| crystal | symmetry | functional | result |
|---|---|---|---|
| Zn<sub>3</sub>MnFe<sub>8</sub>O<sub>16</sub> | P-4m2, no. 115 | r²SCAN+U | hole effective mass in the ab plane 2.0 m₀ |
| NiPd<sub>4</sub>Pt | P2/m, no. 10 | r²SCAN | Ni 3d partial density of states at the Fermi level per eV per Ni atom 0.81; Pd 4d partial density of states at the Fermi level per eV per Pd atom 1.02; Pt 5d partial density of states at the Fermi level per eV per Pt atom 1.16 |
| C<sub>13</sub>H<sub>6</sub>Br<sub>2</sub>ClN<sub>2</sub>O<sub>3</sub>Re | P-1, no. 2 | r²SCAN+rVV10 | theoretical band gap 2.14 eV |
| Ca<sub>2</sub>Ir<sub>2</sub>In<sub>3</sub> | C2/m, no. 12 | r²SCAN | resistivity–mean free path product along the worst axis 34.7 ×10⁻¹⁶ Ω m² |
| CrVO4-type TiPO4 | Cmcm | r²SCAN+U shifted to the HSE06 gap | static refractive index n(0) 1.81; clamped-ion dielectric permittivity ε(∞) 3.29; refractive index n (λ = 589 nm) 1.85; long-wavelength birefringence 0.123; birefringence at 589 nm 0.136; V-number 35 |
| C<sub>2</sub>H<sub>10</sub>CdCl<sub>4</sub>N<sub>2</sub> | P2<sub>1</sub>/c, no. 14 | r²SCAN+rVV10 | heat of formation -0.65 eV per atom |
| RbBiMgSe<sub>3</sub> | P2<sub>1</sub>/m, no. 11 | r²SCAN+rVV10 | magnitude of the Bi quadrupole coupling constant 131 MHz; highest nuclear quadrupole resonance frequency of bismuth 21.8 MHz; electric field gradient V<sub>zz</sub> at Mg 0.71 ×10²¹ V/m²; asymmetry parameter of the electric field gradient at Mg 0.43; magnitude of the Mg quadrupole coupling constant 3.42 MHz; highest nuclear quadrupole resonance frequency of magnesium 0.991 MHz |
| CaTiN2 | Pmmn | r²SCAN | G-modulus 58.9 GPa; modulus of elasticity 154 GPa; Poisson's ratio σ 0.30; volumetric mass density 3.60 g cm⁻³; bulk modulus B 120 GPa; elastic anisotropy (universal index) 2.7 |